Computed values

compound; space group; case; method; remark; result
Na₂Li₂IrO₄; C2/m, monoclinic; neutral Vac_O center (3-fold site), supercell size: 27 atoms; HISS; doubtful; calculated max. energy gap near E_F 2.197 eV
Nb₃Ag₂(110); I4/mmm, tetragonal; 7.1-Å-thick slab; DFT (PBEsol); -; electron work function 4.55 eV
Bi₃Te₂S; P3̄m1; Al substituting for Bi (next to 3 S), 1 in 18; DFT (r2SCAN); doubtful: it includes the strain energy of another functional's geometry; substitution energy E_sub -0.96 eV
Ir₂Ni; Pnma, orthorhombic; -; vdW-DF3-opt2; -; D(E) averaged from about 0.4 eV below to about 0.4 eV above E_F 1.366 states/eV per atom